tetragonal SrCaWMoO$_{8}$ (I$\bar{4}$, no. 82) was studied in PET-OMat-S (machine-learned potential) (remark: without LO-TO splitting), where its top zone-centre optical mode equals 857 1/cm.